First-principles data

1. β-SrCN<sub>2</sub>(10-10) slab (R-3m), 5.7 Å film: HISS valence band maximum below the vacuum level 4.82 eV
2. NaAgF<sub>2</sub>(100) slab (C2/m), 5.4 Å film: DFT (LDA) valence band maximum below the vacuum level 6.19 eV
3. Fr2ScInCl6 (Fm-3m), (110) surface, 15.4 Å film: DFT-PBEsol valence band maximum below the vacuum level 5.76 eV
4. Te(010) slab (P2<sub>1</sub>2<sub>1</sub>2<sub>1</sub>), 12.7 Å film: HISS+SOC valence band maximum below the vacuum level 4.90 eV [measured: Te (P3121): ionisation energy = 4.9 eV (photoemission threshold)]
5. MgZn<sub>3</sub>Se<sub>3</sub>Te(11-20) slab (R3m), 6.2 Å film: DFT-PBEsol valence band maximum below the vacuum level 5.60 eV
6. ThNI (P4/nmm), two-dimensional crystal, 3 layers: TASK valence band maximum below the vacuum level 6.17 eV
7. CaGaI<sub>3</sub>(110) slab (C2/m), 19.4 Å film: LAK valence band maximum below the vacuum level 6.02 eV
8. BiInS3 (Pnma), (001) surface, 6.5 Å film: DFT-PBEsol valence band maximum below the vacuum level 5.94 eV
9. MgZn<sub>3</sub>S<sub>3</sub>Se(11-20) slab (P3m1), 7.8 Å film: DFT-PBEsol valence band maximum below the vacuum level 6.06 eV
10. K<sub>4</sub>AgCl<sub>5</sub>(100) slab (I4), 14.3 Å film: DFT-HSE06 valence band maximum below the vacuum level 6.18 eV
11. NiO2, S substituting for O in a sheet, 1 in 24: DFT-r2SCAN (remark: doubtful) valence band maximum below the vacuum level 8.22 eV
12. Sc2Ga3AlN6 (C2/m), (100) surface, 9.1 Å film: DFT-PBEsol valence band maximum below the vacuum level 4.30 eV
13. CdZn<sub>3</sub>Se<sub>3</sub>Te(11-20) slab (P3m1), 8.2 Å film: DFT-HSE06 valence band maximum below the vacuum level 6.01 eV
14. BaCu<sub>2</sub>Sb<sub>2</sub>Se<sub>6</sub>(010) slab (P-1), 13.6 Å film: DFT-HSE06 valence band maximum below the vacuum level 5.79 eV
15. Ga<sub>2</sub>AlB<sub>2</sub>As<sub>5</sub>(010) slab (Cm), 3.7 Å film: DFT (LDA) valence band maximum below the vacuum level 5.63 eV
16. GaVO4 (C2/m), (001) surface, 12.4 Å film: DFT-PBEsol valence band maximum below the vacuum level 7.00 eV
17. Tl2PtCl6 (#225), (1 1 1)-oriented surface, 11.2 Å thick layer: DFT-HSE06 valence band maximum below the vacuum level 7.63 eV
18. Mo2Se3Te, sheet: DFT-HSE06 (remark: doubtful) valence band maximum below the vacuum level 5.80 eV
19. α-LiIO<sub>3</sub>(10-10) slab, 18.7 Å film: SCAN valence band maximum below the vacuum level 6.76 eV
20. SbS<sub>2</sub> (C2/m), two-dimensional crystal, 2 layers: r²SCAN+D4 valence band maximum below the vacuum level 4.96 eV
21. NaCdAs(001) slab (Pnma), 8.0 Å film: PBEsol+D3(BJ) valence band maximum below the vacuum level 3.17 eV
22. PbSnSSe(010) slab (Cm), 12.6 Å film: DFT (LDA) valence band maximum below the vacuum level 4.91 eV
23. MgTl<sub>2</sub>Cl<sub>4</sub>(100) slab (C2/m), 11.6 Å film: MS0 valence band maximum below the vacuum level 6.54 eV
24. CaAl<sub>2</sub>Te<sub>4</sub>, (100)-oriented film, about 12 Å thick (on the ordered crystal's own axes), with Se for the outermost Te: MS-B86bl valence band maximum below the vacuum level 5.78 eV
25. ZnSnBi<sub>2</sub>(110) slab (I-42d), 9.1 Å film: HSE12s valence band maximum below the vacuum level 4.45 eV
26. KCrS<sub>2</sub>(11-20) slab (P-3m1), 7.2 Å film: DFT-HSE06 valence band maximum below the vacuum level 4.25 eV
27. Cu2SnCl6 (R3), sheet, 2 layers: TASK (remark: doubtful) valence band maximum below the vacuum level 5.65 eV
28. LaAt<sub>3</sub>, two-dimensional crystal: HISS valence band maximum below the vacuum level 6.35 eV
29. MgHg2S3 (Cmc21), (100) surface, 18.4 Å film: HSE12 valence band maximum below the vacuum level 6.75 eV
30. BaAgAlH<sub>6</sub>(110) slab (F-43m), 5.4 Å film: DFT-PBEsol valence band maximum below the vacuum level 4.68 eV
31. GaAl2As3 (P3m1), (11-20) surface, 6.0 Å film: PBEsol+D3 valence band maximum below the vacuum level 5.23 eV
32. Ga<sub>3</sub>As<sub>2</sub>Sb(110) slab (Cmc2<sub>1</sub>), 12.1 Å film: HISS+SOC valence band maximum below the vacuum level 5.33 eV